First-principles data

r2SCAN+rVV10 gives the reaction [C8H17S]* + Ru(EtCp)2 → EtCp* + [C8H17S]Ru(EtCp) (Ru(EtCp)2 = bis(ethylcyclopentadienyl)ruthenium) at a full inhibitor layer of 1-octanethiol (bound by OctSH → C8H17S* + ½ H2; 6.1 per nm²), less one molecule per cell, on Cu (111), bare (1.48 nm² of surface per supercell) (remark: not checked against measurements) an overall reaction energy, separated reactants to separated products of 3.33 eV.

RPBE//rev-vdW-DF2 gives the decomposition of surface-bound CH$_{3}$NH to surface-bound CH$_{3}$ and NH on silicon-terminated NiSi$_{2}$(111) (remark: not checked against measurements) a reaction energy at infinite separation of the adsorbed species of 0.18 eV.

RPBE//rev-vdW-DF2 predicts that the reaction Mo(Cp)* + O* → Mo(cyclo[CCHCHCHCH])* + OH* on Mo(110) (remark: this method puts whole depositions too far uphill) has a reaction energy at infinite separation of the adsorbed species of 0.84 eV.

optB88-vdW//rev-vdW-DF2 predicts that the O-transfer step from adsorbed RuO(CH$_{2}$CHCH$_{2}$) to the Ru(0001) surface, RuO(CH$_{2}$CHCH$_{2}$)* → Ru(CH$_{2}$CHCH$_{2}$)* + O* (remark: this method puts whole depositions too far uphill) has a reaction energy at infinite separation of the adsorbed species of -0.39 eV.